Calculated properties

## the second intermediate in the aqueous cleavage of the Si-N bond of Si(OH)3-NHSi(OH)3 (a cluster model of silicon nitride) by HF2⁻ with NH4⁺, 3 further explicit waters, etchant at 1 mol/L, its parts already together, associative path; at this point: adduct
B3LYP-D4/C-PCM results
distance between the central Si and the leaving N: 2.022 Å
new-bond length d(Si–F): 1.691 Å
angle between the newly formed bond and the leaving-group bond: 176 degrees

## the fifth intermediate in the aqueous cleavage of the Si-N bond of Si(NH2)2F-N(SiH3)2 (a cluster model of silicon nitride) by H3PO4 with H3O⁺, 3 further explicit waters, etchant at 1 mol/L, its parts already together, associative path; at this point: adduct
B3LYP-D4/C-PCM results
distance between the central Si and the leaving N: 1.969 Å